First-principles data

With r2SCAN+U, we obtain for ThCrAsO6 (P-31c, No. 163) a calculated density of 6.97 g/cm^3 and a formation energy with respect to competing phases of -8 meV/atom.

With r2SCAN+rVV10, we obtain for CdAg2SiTe2Se2 (C2, No. 5) a calculated density of 5.73 g/cm^3, a formation energy with respect to competing phases of 60 meV/atom and an atomisation energy per atom of 3.15 eV atom⁻¹.

Calculations on SnIn2Se3 (P-3m1, No. 164) with r2SCAN+rVV10 yield a calculated density of 6.36 g/cm^3, a formation energy with respect to competing phases of 95 meV/atom, an atomisation energy per atom of 3.31 eV atom⁻¹ and a Fermi-level density of states of 0.39 per eV per atom.

With r2SCAN+U, we obtain for TiPbRb4O6 (Amm2, No. 38) a calculated density of 5.05 g/cm^3 and a formation energy with respect to competing phases of 30 meV/atom.

Calculations on Be7GeN6 (C222, No. 21) with r²SCAN yield a calculated density of 3.53 g/cm^3, a formation energy with respect to competing phases of 95 meV/atom and an atomisation energy per atom of 5.22 eV atom⁻¹.

With r²SCAN, we obtain for BaAs2O6 (P-31m) a calculated density of 5.22 g/cm^3, a formation energy with respect to competing phases of -48 meV/atom and an atomisation energy per atom of 4.67 eV atom⁻¹.

With r²SCAN, we obtain for BiLiS2 (Pnma, No. 62) a calculated density of 4.90 g/cm^3, a formation energy with respect to competing phases of 12 meV/atom and an atomisation energy per atom of 3.28 eV atom⁻¹.

Calculations on chalcopyrite BeGeN2 with r²SCAN yield a calculated density of 4.95 g/cm^3, a formation energy with respect to competing phases of -158 meV/atom and an atomisation energy per atom of 5.07 eV atom⁻¹.